1. CN (space group P-6m2): GGA-PBEsol density of states within about 0.2 eV of the Fermi level 0.161 states/eV per atom, mean Fermi velocity 12.72 10⁵ m/s, energy relative to the Pnnm structure 2792 meV/atom
2. Sn$_2$S (space group No. 194): PET-MAD-S 1.6 (machine-learned potential) volume 24.7 Å³/atom
3. Ag3TlZrS4 (space group P-43m), +1% biaxial strain in the (001) plane, other dimensions held: r²SCAN (remark: doubtful) mean electron mass 0.54 m_e
4. PbSrInSbO$_6$ (space group No. 216): WC mean electron mass 0.23 m_e
5. ZrTi$_2$SnS$_8$ (space group No. 12): PET-MAD-S 1.6 (machine-learned potential) shear modulus (Hill average) 29.47 GPa, Young's modulus (Hill average) 73.34 GPa, Poisson's ratio (Hill average) 0.244, longitudinal speed of sound in a polycrystal 4.955 km/s, transverse speed of sound in a polycrystal 2.881 km/s, elastic Debye temperature 340.1 K
6. PtNi (space group No. 166), spins alternating (10-11) planes: GGA-PBEsol density 16.31 g/cm³, mean distance to the nearest neighbour 2.590 Å
7. ZrTa$_3$ (space group No. 225): AM05 bulk modulus 175 GPa
8. HfMoZr$_4$N$_6$ (space group No. 6), +2.4% uniaxial strain along [001], other dimensions held: HLE17 density of states within about 0.4 eV of the Fermi level 0.362 states/eV per atom